SiMeCl3 adsorbed on bare monoclinic HfO2(-111) (coverage 0.76 per nm², reacted: split into SiCH3Cl2 (on Hf and O) and Cl (on Hf), 1 Si-Cl bond opened) was studied in rev-vdW-DF2//r2SCAN+rVV10 (remark: not checked against measurements; other products may be lower), where its reactive adsorption energy relative to the gas-phase molecule (negative = exothermic) equals -2.54 eV.